Task: estimate the HSEsol result for the neutral O interstitial in hexagonal Hf10In3Sb3 [P-62m] (cell size N_atoms = 32).
Answer: density of electronic states g(E) within roughly 0.4 eV on either side of the Fermi level 0.445 states/eV per atom

Task: estimate the PBEsol result for W on the Mo site in rhombohedral MoAl5 [R-3c] (1 in every 8 substituted).
Answer: density of electronic states g(E) within roughly 0.4 eV on either side of the Fermi level 0.259 states/eV per atom

Q: What does HSE06 give for a neutral Pd vacancy (5-fold site) in Ba2CaPd3Bi4 [P-4m2] (30-atom cell)?
A: The density of electronic states g(E) within roughly 0.4 eV on either side of the Fermi level is 0.428 states/eV per atom.

Q: What does r2SCAN+SOC give for orthorhombic LaInAl [Pnma]?
A: The density of electronic states g(E) within roughly 0.4 eV on either side of the Fermi level is 0.639 states/eV per atom.